## single Ag adatom on a free monolayer of MoS2, with one top S in 16 missing, adsorbed without reacting with the surface
DFT-PBEsol results
remark: the same calculation in r2SCAN+rVV10 missed its lab check
adsorption energy relative to the isolated gas-phase atom (positive = exothermic): 2.57 eV

## Cu/H/Si(100)-(2×1) (single Cu adatom, one H per dimer atom), adsorbed without reacting with the surface
rev-vdW-DF2 results
remark: the same calculation in r2SCAN+rVV10 missed its lab check; an atom lies within the surface
adsorption energy relative to the isolated gas-phase atom (positive = exothermic): 1.79 eV

## single Mo adatom on a clean WC(0001) slab terminated by W, adsorbed without reacting with the surface
DFT-PBEsol results
remark: the same calculation in r2SCAN+rVV10 missed its lab check
adsorption energy relative to the isolated gas-phase atom (positive = exothermic): 5.61 eV

## a single Al adatom on bare TiN(100), unreacted with the surface
r2SCAN+rVV10 results
remark: this method missed its lab check
adsorption energy relative to the isolated gas-phase atom (positive = exothermic): 2.85 eV

## one Co atom on the otherwise adsorbate-free, distorted (100) surface of cubic TaN, adsorbed without reacting with the surface
r2SCAN+rVV10 results
remark: this method missed its lab check; the slab's magnetism may be an artefact; a soft, vacancy-free slab, unlike the real crystal
adsorption energy relative to the isolated gas-phase atom (positive = exothermic): 2.88 eV

## a single Mo adatom on α-cristobalite SiO2(101) with 4.9 Si-H per nm², unreacted with the surface
HSE06+D3(BJ)//r2SCAN+rVV10 results
remark: the same calculation in r2SCAN+rVV10 missed its lab check; rests on an intact structure that is metastable against reacting with the surface
adsorption energy relative to the isolated gas-phase atom (positive = exothermic): 0.38 eV

## single Cu adatom on uncoated NiAl(110), adsorbed without reacting with the surface
RPBE results
remark: the same calculation in r2SCAN+rVV10 missed its lab check
adsorption energy relative to the isolated gas-phase atom (positive = exothermic): 2.59 eV

## single Co adatom on Si0.5Ge0.5(100)-(2×1), with one H on each dimer atom, reacted surface configurations included
DFT-PBEsol results
remark: the same calculation in r2SCAN+rVV10 missed its lab check; an atom lies within the surface; it reacts with the surface, and a lower structure may well be missing
adsorption energy relative to the isolated gas-phase atom (positive = exothermic): 4.41 eV

## a single Cu adatom on monolayer h-BN, unreacted with the surface
r2SCAN+rVV10 results
remark: this method missed its lab check
adsorption energy relative to the isolated gas-phase atom (positive = exothermic): 0.57 eV

## single Bi atom adsorbed on the bare (-111) surface of monoclinic HfO2, adsorbed without reacting with the surface
rev-vdW-DF2 results
remark: the same calculation in r2SCAN+rVV10 missed its lab check
adsorption energy relative to the isolated gas-phase atom (positive = exothermic): 1.07 eV

## single Cu adatom on β-Si3N4(10-10) with 4.5 NH2 and 4.5 NH per nm², adsorbed without reacting with the surface
rev-vdW-DF2 results
remark: the same calculation in r2SCAN+rVV10 missed its lab check; may include a change of the surface itself
adsorption energy relative to the isolated gas-phase atom (positive = exothermic): 1.03 eV

## one molybdenum atom adsorbed on a graphene sheet, adsorbed without reacting with the surface
rev-vdW-DF2 results
remark: the same calculation in r2SCAN+rVV10 missed its lab check
adsorption energy relative to the isolated gas-phase atom (positive = exothermic): 0.39 eV